Calculated properties

[r²SCAN+rVV10 with HSE06 band edges] CdSe(110) (F4̄3m) grown on InGaSb₂(112) (P4̄m2) [zincblende (110)], coincidence cell 2 (remark: not checked against measurements): valence band offset of CdSe with respect to InGaSb₂ = -1.41 eV, conduction band offset of CdSe with respect to InGaSb₂ = -0.13 eV
[r²SCAN+rVV10 with HSE06 band edges] CdSe(112̄0) (P6₃mc) grown on BaSiF₆(101̄0) (R3̄m): valence band offset of CdSe with respect to BaSiF₆ = 4.83 eV, conduction band offset of CdSe with respect to BaSiF₆ = -4.03 eV
[r²SCAN+rVV10 with HSE06 band edges] SiGe(110) (F4̄3m) grown on ZnCN₂(110) (I4̄2d): valence band offset of SiGe with respect to ZnCN₂ = 1.94 eV, conduction band offset of SiGe with respect to ZnCN₂ = -1.97 eV
[r²SCAN+rVV10 with HSE06 band edges] GeF₂(100) (P2₁2₁2₁) grown on ZrO₂(100) (Pca2₁): valence band offset of GeF₂ with respect to ZrO₂ = 1.66 eV, conduction band offset of GeF₂ with respect to ZrO₂ = 1.30 eV